| crystal | symmetry | case | functional | remark | result |
|---|---|---|---|---|---|
| AgCu$_{2}$Ga | P$\bar{6}$m2 | - | PET-OMAD-S (machine-learned potential) | - | volume 13.8 Å^3/atom |
| Al$_{2}$RhRu$_{2}$Ti | P4mm | - | revTPSS | - | formation energy -0.83 eV atom⁻¹ |
| InSm₂Zn | P4/mmm | - | PBEsol+SOC | - | electronic DOS in a window of about ±0.2 eV centered on the Fermi energy 4.486 states/eV per atom; highest spin magnetic moment among all atomic sites 5.472 μB; maximum absolute m$_{orb}$ over all atomic sites 1.716 μB |
| CHfNNb | R3m | - | r²SCAN | - | lowest zone-center optical phonon frequency (negative if imaginary) 132.9 cm^-1 |
| BaIrO$_{6}$Si | P312 | -2% uniaxial strain along [11-20] | r²SCAN | - | electronic DOS in a window of about ±0.2 eV centered on the Fermi energy 0.197 states/eV per atom; near-E$_{F}$ spin polarization 65.67 %; highest spin magnetic moment among all atomic sites 1.262 μB; ΔE vs. the undeformed cell 2.748 meV/atom; applied uniaxial stress (σ > 0 for tension) -3.133 GPa |
| Cs$_{2}$F$_{5}$OSb | I4mm | - | r²SCAN | - | lowest zone-center optical phonon frequency (negative if imaginary) 44.28 cm^-1; one-third of the trace of the high-frequency dielectric tensor 2.116; n$_{avg}$ (long-wavelength limit, mean over directions) 1.455; refractive index difference n$_{e}$ − n$_{o}$ 0.012 |
| Cs$_{6}$OTe$_{2}$ | Fm$\bar{3}$m | - | r²SCAN | - | lowest zone-center optical phonon frequency (negative if imaginary) 22.79 cm^-1; orientation-averaged phonon thermal conductivity at room temperature 0.384 W/m·K; average κ$_{L}$ at room temperature (isotopically pure) 0.385 W/m·K |
| BiSbSeTe$_{2}$ | P2/m | +0.75% uniaxial strain along [010] | PET-OMAD-S+D3(BJ) (machine-learned potential) | - | ΔE vs. the undeformed cell 0.185 meV/atom; applied uniaxial stress (σ > 0 for tension) 0.272 GPa |
| Cu$_{2}$Ga$_{2}$Se$_{3}$Te | C2 | +1.2% shear strain between [100] and [010] | HSE | - | calculated minimum direct band gap 1.306 eV; ΔE vs. the undeformed cell 0.427 meV/atom; shear component of the stress tensor 0.485 GPa |
| Cl₆KRb₂Sc | R-3 | - | r²SCAN | - | volume 31.2 Å^3/atom |
| lithium orthovanadate | I$\bar{4}$2m | - | GAM | - | formation energy -2.07 eV atom⁻¹ |
| Nb$_{2}$PtV | P4$_{2}$/mmc | - | vdW-DF | - | magnetization M 0.14 Bohr magnetons per atom |
| AlAu$_{2}$Zn | P4/mmm | - | PET-OMat-S (machine-learned potential) | doubtful: it relaxed to a cell whose proportions differ from the given one's by over 8% | Voigt–Reuss–Hill shear modulus 9.48 GPa; Young's modulus E in the Hill approximation 27.64 GPa; elastic stiffness coefficient c$_{11}$ 115.6 GPa; elastic stiffness coefficient c$_{12}$ 113.0 GPa; elastic stiffness coefficient c$_{13}$ 108.8 GPa; elastic stiffness coefficient c$_{33}$ 110.1 GPa |
| Cd3SnSe4 | I-42m | +1% uniaxial strain along [100] | HSE | - | lowest zone-center optical phonon frequency (negative if imaginary) 38.55 cm^-1 |
| Hf$_{2}$InPd | P4/mmm | on the lattice of Hf2CuIn | GGA-PBEsol | - | electronic DOS in a window of about ±0.2 eV centered on the Fermi energy 0.756 states/eV per atom; avg. Fermi velocity v$_{F}$ 3.956 10⁵ m/s; direction-averaged ω$_{p}$ 4.620 eV; ħω_p,ab 4.573 eV; Drude plasma energy ħω_p along the c axis 4.713 eV; orientation-averaged ρλ product 11.70 10⁻¹⁶ Ω m² |
| ordered Sn$_{0.25}$Ge$_{0.75}$ | Cmcm | - | r²SCAN | without LO-TO splitting | ω$_{max}$(Γ) 272 cm^-1 |